First-principles data

1. Ti6Ir7Al16 (space group Fm-3m): r²SCAN (remark: doubtful) density of states within about 0.4 eV of the Fermi level 0.496 states/eV per atom
2. LiScSi2O6 clinopyroxene (space group C2/c), N_{O} (4-fold site), sublattice concentration 1/24: GGA-PBEsol net spin moment of the cell 1 μB, largest spin moment on one atom 0.545 μB
3. InGeS3 (space group C2/m), free-standing 2D crystal, thickness of 2 layers: HISS calculated band gap 1.93 eV
4. Ti3Ru4Al (space group I4/mmm), (100) surface, 8.6 Å film: HSE (remark: doubtful: it includes the strain energy of another functional's geometry) surface energy 2.94 J/m²
5. PdZrSb2 (100) surface (space group P4/nmm), 4.2 Å thin film: r2SCAN+SOC density of states within about 0.2 eV of the Fermi level 0.205 states/eV per atom
6. TiNb4TaC6 (space group P1), neutral C vacancy (next to 5 Nb and 1 Ti), 36-atom cell: r²SCAN density of states within about 0.4 eV of the Fermi level 0.322 states/eV per atom
7. CoNi2Al2 (space group R-3m): MACE-MPA-0 (machine-learned potential) lowest optical phonon at the zone centre (negative if imaginary) 85.67 cm⁻¹
8. Ag3TeS3 (space group P21/m): GGA-PBEsol lattice constant a 7.936 Å, lattice constant b 4.725 Å, lattice constant c 8.302 Å
9. Y2CrMoCSi2 (space group Cm): BEEF-vdW density of states within about 0.4 eV of the Fermi level 0.430 states/eV per atom
10. Sc8C2O (space group C2/m), (110) surface, 16.8 Å film: DFT-LDA work function 3.07 eV
11. thallium fluoride, slab cut parallel to the (010) plane, thickness ≈ 9 Å: DFT-LDA electron affinity 3.08 eV
12. Sr2V2O7 (space group C2/m), (110) surface, 11.8 Å film: GGA-PBEsol surface energy 0.51 J/m²
13. WMo2Cr (110) surface (space group P4/mmm), 4.3 Å thin film: SevenNet-0 (machine-learned potential) surface energy 2.58 J/m²
14. BaMgAuZn (space group R3m), neutral Mg_{Au}, 32-atom supercell, elemental reference states: r2SCAN-L (remark: doubtful: it includes the strain energy of another functional's geometry) formation energy 1.61 eV
15. Co6Ga5Al (space group Cmmm): N12 (remark: doubtful: it includes the strain energy of another functional's geometry) formation energy -0.54 eV per atom
16. CaFe4Sb12 (space group Im-3), As substituting for Sb, 1 in 24: GGA-PBEsol density of states within about 0.4 eV of the Fermi level 0.708 states/eV per atom, spin polarisation near the Fermi level -43.36 %, net spin moment of the cell 3.896 μB, largest spin moment on one atom 0.586 μB
17. RhAsS (space group P213): r²SCAN lattice constant a 5.808 Å, density 7.115 g/cm³, mean distance to the nearest neighbour 2.337 Å, shortest distance between two atoms 2.296 Å; vs experimental value: RhAsS (pyrite type, Pa-3): density = 7.22 g/cm³ (298 K, X-ray density)
18. NdTiGe (001) surface (space group P4/nmm), 7.8 Å thin film: r²SCAN surface energy 0.58 J/m²
19. LaCuO3 (space group Pbcm), (010) surface, 19.0 Å film: vdW-DF3-opt1 electron affinity 4.35 eV
20. Ca4LaB3O10 (space group Cm), Cl_{O} (site 2 of 6), sublattice concentration 1/20: HSE lattice constant a 8.473 Å, lattice constant b 15.65 Å, lattice constant c 3.723 Å, mean distance from the doped site to its nearest neighbour 2.415 Å, change in volume per atom 4.050 %
21. Pd5Ag (space group Cmmm), (010) surface, 5.9 Å film: rev-vdW-DF2 (remark: doubtful: it includes the strain energy of another functional's geometry) surface energy 1.89 J/m²
22. Cd3Hg2Te5 (100) surface (space group Imm2), 9.2 Å thin film: r²SCAN electron affinity 3.98 eV
23. NbPdGe (space group Pnma): PET-OMat-S (machine-learned potential) volume 16.2 Å³ per atom
24. MgPb3S2Se2 (11-20) surface (space group R3m), 6.2 Å thin film: HISS+SOC calculated band gap 0.96 eV